Calculated properties

compound; symmetry; case; method; remark; result; experiment
HfNBr; Pmmn; sheet, 1 layer; PBE+D3(BJ); -; "average nearest-neighbour interatomic distance 2.334 Å; distance between the outermost atomic planes 5.900 Å; lattice parameter along the a axis 3.561 Å; b 4.114 Å"; -
zinc-blende CdS; F-43m; -; HSE06@PBE; -; "calculated max. energy gap near EF 2.035 eV; calculated energy separation between the highest filled and lowest empty states 2.035 eV"; band gap = 2.37 eV (zincblende)
HfSi2O6; C2, No. 5; -; DFT-PBEsol; -; "ρ_calc 3.927 g/cm3; average nearest-neighbour interatomic distance 1.659 Å; lattice parameter along the a axis 9.838 Å; b 4.911 Å; lattice constant c 5.791 Å; conventional unit cell angle β 92.22 degrees"; -
gamma-Y2Si2O7; -; (010) slab, 16.2 Å film; revTPSS; -; calculated Eg^dir 4.462 eV; -
CuAuPtCo; Pmm2, No. 25; (110) slab, 6.7 Å film; DFT-PBEsol; doubtful: it includes the strain energy of another functional's geometry; surface energy 1.96 J m-2; -
LiMnS2; R-3m; -; DFT-PBE; not the ground state; net magnetization 1.00 μB/atom; -
GeSi3; P3m1, No. 156; (11-20) slab, 15.6 Å film, hydrogen-capped; PBE0@PBE; -; calculated energy band gap 2.10 eV; -
AgLiCl2; R3m, No. 160; Mg at the Ag position, 25% Mg; DFT-PBEsol; doubtful: the moment doesn't fit the electron count, so bands are partly filled on this k-mesh; "total magnetic moment per cell 0.514 μ_B; highest spin moment of any atom 0.067 μ_B"; -
rutile-type ZrO2; P4_2/mnm, No. 136; (100) slab, 12.3 Å film; DFT-PBEsol; -; E_vac − E_CBM 3.82 eV; ZrO2 (phase not stated): electron affinity = 2.4 eV
GaAl2Sb2As; Imm2; (100) surface, 8.6 Å film; HSE06@PBE; -; calculated Eg^dir 1.707 eV; -
CrSnTe3; -; atomically thin sheet; DFT-PBEsol; -; ionization potential (IP) 4.83 eV; -
zinc-blende BP; F-43m; (110) surface, 4.8 Å film; SCAN; -; work function 6.09 eV; -
In2LiNaTe4; I422, No. 97; -; DFT-PBEsol; -; electron effective mass 0.20 m0; -
TiHfO4; Pc, No. 7; (010) slab, 10.5 Å film; optB88-vdW; doubtful: it includes the strain energy of another functional's geometry; surface energy 0.95 J m-2; -
InAlCTe; R3m; (11-20) surface, 3.6 Å film; DFT-PBEsol; -; "average nearest-neighbour interatomic distance 2.173 Å; extent of the slab's atomic coordinates along the surface normal 2.708 Å; shortest interatomic distance 1.888 Å"; -
Mg4SSe2Te; Cm, No. 8; neutral S antisite on the Te site, 32-atom cell, from the pure elements; rSCAN; doubtful: it includes the strain energy of another functional's geometry; formation energy -1.19 eV; -
VZnF5; C2/c, No. 15; -; LDA+U; -; net magnetization 0.29 μB/atom; -
GaLi2PTe; P4/mmm, No. 123; (110) slab, 5.0 Å film; r2SCAN+D3(BJ); doubtful; work function 5.14 eV; -
Hg; P6_3/mmc, No. 194; (11-20) slab, 21.1 Å film; DFT-PBEsol; -; surface energy 0.27 J m-2; -
MoSTe; P-3m1; neutral Mo-on-Te antisite, under +3% of biaxial strain in the (0001) plane (on the ordered crystal's own axes), 24-atom cell; rev-vdW-DF2; doubtful; total magnetic moment per cell 2.001 μ_B; -
cotunnite-type CaH2; -; (010) slab, 3.5 Å film; PBE0@PBE; -; E_vac − E_CBM 0.83 eV; -
CuAu-ordered GaAlN2; -; Ge at the N position, 1 in 16; WC; doubtful: it includes the strain energy of another functional's geometry; ΔE_sub 6.32 eV; -
D022 TaAl3; I4/mmm; (100) surface, 15.3 Å film; RPBE; -; work function 3.99 eV; TaAl3 (phase not stated): work function = 3 eV (1500 K, approximate)
B20 NiSi; P2_13, No. 198; (001) slab, 4.5 Å film; DFT (LDA); -; work function 4.83 eV; NiSi (Pnma): work function = 4.82 eV